{"compound": "hexagonal Ca6Pd2Ge", "space_group": "P-62m", "system": "(10-10)-oriented surface, 20.1 Å thin film", "method": "r2SCAN+SOC", "electron work function [eV]": 2.74}
{"compound": "tetragonal VPd7", "space_group": "I4/mmm", "system": "(100)-oriented surface, 3.9 Å thin film", "method": "DFT-HSE06", "electron work function [eV]": 4.73}
{"compound": "ZrCoGe", "space_group": "Pnma", "system": "(010) surface, 7.8 Å film", "method": "HSEsol", "electron work function [eV]": 4.33}
{"compound": "ZrPdIn2", "system": "film with its surfaces parallel to the (001) planes, slab thickness of about 10 Å, indexed in the ordered cell, In atoms nearest the surface replaced with Tl", "method": "rev-vdW-DF2", "electron work function [eV]": 4.27}
{"compound": "NiCu2Al2", "system": "film with its surfaces parallel to the (010) planes, thickness ≈ 7 Å, indexed as {001} in the underlying tetragonal cell, In substituted for the outermost Al", "method": "SG4", "electron work function [eV]": 4.31}
{"compound": "hexagonal Ti2Si", "space_group": "P63/mmc", "system": "(10-10)-oriented surface, 15.2 Å thin film", "method": "r2SCAN+rVV10", "electron work function [eV]": 4.26}
{"compound": "ScInGa2N4", "space_group": "C2/m", "system": "(010) surface, 4.7 Å film", "method": "DFT-HSE06", "electron work function [eV]": 4.61}
{"compound": "trigonal Zr2N", "space_group": "P-3m1", "system": "(10-10)-oriented surface, 8.5 Å thin film", "method": "DFT-HSE06", "electron work function [eV]": 3.15}
{"compound": "tetragonal LaYBi", "space_group": "P4/nmm", "system": "(100)-oriented surface, 6.9 Å thin film", "method": "DFT-PBEsol", "electron work function [eV]": 3.16}
{"compound": "TiPt", "system": "film with its surfaces parallel to the (110) planes, roughly 8 Å in thickness, outermost Pt sites occupied by Pd", "method": "DFT-r2SCAN", "electron work function [eV]": 4.19}
{"compound": "indium sulphide", "system": "Cl_S (site 3 of 3) in a sheet, 1 in every 12 substituted", "method": "DFT-r2SCAN", "remark": "doubtful", "electron work function [eV]": 4.33}
{"compound": "Ti3Mo2Al", "space_group": "P4/mmm", "system": "(110) surface, 9.1 Å film", "method": "DFT-r2SCAN", "electron work function [eV]": 4.58}